Q: What does DFT-PBE give for ordered GaP0.8As0.2 [I-4, no. 82]?
A: The ΔHf is -0.4 eV atom⁻¹.

Q: What does DFT-PBE give for a neutral missing O atom (next to 2 Hf and 1 Zr) in ordered Hf0.5Zr0.5O2 [Cmmm, no. 65] (supercell of 24 atoms)?
A: The mean outward relaxation of the nearest neighbours around the defect is -0.015 Å and the maximum atomic displacement in the host lattice is 0.072 Å.